crystal & case & method & remark & result \\
\hline
pristine Ta(110) & ordered monolayer of C6H6O (R-OH → RO* + ½ H2, R = phenyl) & r2SCAN+rVV10 on rev-vdW-DF2 geometries & this kind of calculation missed its lab check; at one density or more, a ring has leant over, and binds through its carbons & most favourable monolayer density in terms of energy per molecule (of 3.72, 4.35 and 5.21) 3.72 molecules/nm² \\
pristine Ir(111) & ordered monolayer of the phosphonic acid C11H26NO3P (R-PO(OH)2 → RPO3H* + ½ H2, R = 11-aminoundecyl) & BEEF-vdW on rev-vdW-DF2 geometries & this kind of calculation missed its lab check & most favourable monolayer density in terms of energy per molecule (of 3.93, 4.49 and 5.24) 3.93 molecules/nm² \\
pristine (10-10) face of GaN & ordered monolayer of the carboxylic acid C11H5F17O2 (R-COOH → RCOO* + H*, R = 1H,1H,2H,2H-perfluorodecyl, H* on a surface anion) & r2SCAN+rVV10 on rev-vdW-DF2 geometries & this kind of calculation missed its lab check & most favourable monolayer density in terms of energy per molecule (of 2.03, 2.43 and 3.04) 3.04 molecules/nm² \\
clean (101) facet of anatase-phase TiO2 & ordered monolayer of the carboxylic acid C7H5F9O2 (R-COOH → RCOO* + H*, R = 1H,1H,2H,2H-perfluorohexyl, H* on a surface anion) & rev-vdW-DF2 & this kind of calculation missed its lab check & most favourable monolayer density in terms of energy per molecule (of 2.07, 2.58 and 3.45) 2.58 molecules/nm² \\
bare RuAl(110) & ordered monolayer of the phosphonic acid C8H19O3P (R-PO(OH)2 → RPO3H* + ½ H2, R = octyl) & optB88-vdW on rev-vdW-DF2 geometries & this kind of calculation missed its lab check; r2SCAN+rVV10's magnetism here may be an artefact & coverage Γ with the lowest energy per adsorbed molecule (3.19 or 3.99) 3.19 molecules/nm² \\
pristine Ni(111) & ordered monolayer of the alkyne C8H6 (R-C≡CH → RCC* + ½ H2, R = phenyl) & rev-vdW-DF2 & this kind of calculation missed its lab check & most favourable monolayer density in terms of energy per molecule (of 3.21, 3.85 and 4.81) 3.85 molecules/nm² \\
clean rutile SnO2(110) & ordered monolayer of C6H6O (R-OH → RO* + H*, R = phenyl, H* on a surface anion) & r2SCAN+rVV10 on rev-vdW-DF2 geometries & this kind of calculation missed its lab check; sensitive to the slab's thickness & most favourable monolayer density in terms of energy per molecule (of 2.33, 3.11 and 4.66) 2.33 molecules/nm² \\
pristine Al(111) & ordered monolayer of the phosphonic acid C4H11O3P (R-PO(OH)2 → RPO3H* + ½ H2, R = butyl) & optB88-vdW on rev-vdW-DF2 geometries & this kind of calculation missed its lab check & most favourable monolayer density in terms of energy per molecule (of 3.63, 4.15 and 4.84) 4.15 molecules/nm² \\
pristine Cu(100) & ordered monolayer of the phosphonic acid C12H24F3O3P (R-PO(OH)2 → RPO3H* + ½ H2, R = 12,12,12-trifluorododecyl) & optB88-vdW on rev-vdW-DF2 geometries & this kind of calculation missed its lab check & most favourable monolayer density in terms of energy per molecule (of 3.16, 3.94 and 4.51) 4.51 molecules/nm² \\